When trigonal Ca4Be2As2S3 [P-3m1, trigonal] is calculated with r2SCAN+rVV10, the calculated bandgap is 1.15 eV.
We ran DFT (r2SCAN) on tetragonal Ta7Si [P4/mbm, tetragonal] and found that its calculated bandgap is 0.00 eV.
We ran r2SCAN+rVV10 on V2OS3 [Pm] and found that its calculated bandgap is 0.00 eV.
We ran hybrid DFT (HSE06) on rhombohedral BiAlO3 [R3c] and found that its calculated bandgap is 3.96 eV.
When orthorhombic CuF2·2H2O [Pna2_1, orthorhombic] is calculated with hybrid DFT (HSE06), the calculated bandgap is 4.75 eV.
We ran DFT (r2SCAN) on orthorhombic Co3Ga2Ge [Cmmm, orthorhombic] and found that its calculated bandgap is 0.00 eV.
We ran r2SCAN+rVV10 on tetragonal Co2GaTaS6 [I4_1/amd, tetragonal] and found that its calculated bandgap is 0.00 eV.
We ran r2SCAN+U on Ag2HfVO5 [Pbcn] and found that its calculated bandgap is 1.97 eV.
When tetragonal LiMnO2 [I-42d, tetragonal] is calculated with hybrid DFT (HSE06), the calculated bandgap is 2.29 eV.
We ran hybrid DFT (HSE06) on monoclinic La4Fe6O15 [Cm, monoclinic] and found that its calculated bandgap is 3.40 eV.
When triclinic Ca2LaYMg2Ta2O12 [P1, triclinic] is calculated with evGW0, the calculated bandgap is 7.26 eV.
We ran HSE06 with spin-orbit coupling on CuInSnGeAs4 [Pc] and found that its calculated bandgap is 0.19 eV.
We ran DFT (r2SCAN) on BaAc3Mn4O12 [I4/mmm] and found that its calculated bandgap is 0.00 eV.
When trigonal Sc2CHF [P-3m1, trigonal] is calculated with hybrid DFT (HSE06), the calculated bandgap is 0.90 eV.
When AsTeF [P-1] is calculated with r2SCAN+rVV10, the calculated bandgap is 0.55 eV.
When monoclinic MoNi3As3 [Cm, monoclinic] is calculated with r2SCAN+rVV10, the calculated bandgap is 0.00 eV.
We ran hybrid DFT (HSE06) on tetragonal GaSbO4 [I4_1/a, tetragonal] and found that its calculated bandgap is 2.69 eV.
When monoclinic CuSnO3 [Cc, monoclinic] is calculated with r2SCAN+rVV10, the calculated bandgap is 0.78 eV.
We ran GW (G0W0 from HSE06) on Al2(N3)3N [R-3m] and found that its calculated bandgap is 5.23 eV.
When Ge [P21] is calculated with hybrid DFT (HSE06), the calculated bandgap is 0.29 eV.
When trigonal CdZnSnSb2Te [P3m1, trigonal] is calculated with r2SCAN+rVV10, the calculated bandgap is 0.00 eV.
We ran r2SCAN+D4 on monoclinic La2I2Br [C2/m, monoclinic] and found that its calculated bandgap is 0.30 eV.
We ran HSE06+D3 on triclinic Bi2CuCoO6 [P1, triclinic] and found that its calculated bandgap is 2.08 eV.
We ran r2SCANh on hexagonal Be2C [P6_3mc, hexagonal] and found that its calculated bandgap is 2.19 eV.
We ran GW (G0W0 from r2SCAN) on cryolite (Na3AlF6) and found that its calculated bandgap is 12.75 eV.
When orthorhombic Li2B3O4N [Cmc2_1, orthorhombic] is calculated with hybrid DFT (HSE06), the calculated bandgap is 7.59 eV.
When trigonal Sc3MgPtP5 [P-3m1, trigonal] is calculated with r2SCAN+rVV10, the calculated bandgap is 0.00 eV.
When monoclinic Sc3Si4Bi3 [P2/m, monoclinic] is calculated with r2SCAN+rVV10, the calculated bandgap is 0.00 eV.
We ran r2SCAN+rVV10 on tetragonal PbGeAs2 [I-42d, tetragonal] and found that its calculated bandgap is 0.00 eV.
We ran hybrid DFT (HSE06) on trigonal BeScON [P3m1, trigonal] and found that its calculated bandgap is 3.83 eV.
When monoclinic BiVSiO6 [Pc, monoclinic] is calculated with r2SCAN+rVV10, the calculated bandgap is 3.03 eV.
When monoclinic Sc7Zr2S11 [C2/m, monoclinic] is calculated with r2SCAN+rVV10, the calculated bandgap is 0.00 eV.